Computed values

formula & symmetry & theory & result \\
\hline
In4Se3S & P3m1 & PET-MAD-S 1.6+D3(BJ) (machine-learned potential) & Voigt–Reuss–Hill shear modulus 16.05 GPa; aggregate Young's modulus Y (VRH) 40.93 GPa; elastic modulus C11 72.02 GPa; elastic modulus C12 25.63 GPa; elastic modulus C13 13.43 GPa; elastic modulus C33 39.68 GPa \\
orthorhombic Ru-Co-Pd-Ni compound Ru2Co2PdNi3 & Pmm2 & PET-OMat-S (machine-learned potential) & Voigt–Reuss–Hill shear modulus 86.96 GPa; aggregate Young's modulus Y (VRH) 226.4 GPa; VRH Poisson's ratio 0.302; polycrystalline P-wave velocity 5.481 km s⁻¹; aggregate shear-wave velocity VS 2.922 km s⁻¹; Debye temperature from elastic constants 421.3 K \\
orthorhombic indium gallium aluminum nitride (In2Ga4AlN7) & Imm2 & PET-OMat-S+D3(BJ) (machine-learned potential) & Voigt–Reuss–Hill shear modulus 86.70 GPa; aggregate Young's modulus Y (VRH) 220.6 GPa; VRH Poisson's ratio 0.272; theoretical Vickers hardness (Hv, empirical model) 13.09 GPa; polycrystalline P-wave velocity 6.777 km s⁻¹; aggregate shear-wave velocity VS 3.790 km s⁻¹ \\
trigonal Ge3S2Se & P-3m1 & GGA-PBEsol & Voigt–Reuss–Hill shear modulus 51.64 GPa; aggregate Young's modulus Y (VRH) 124.3 GPa; elastic modulus C11 134.8 GPa; elastic modulus C12 28.36 GPa; elastic modulus C13 46.81 GPa; elastic modulus C33 114.9 GPa \\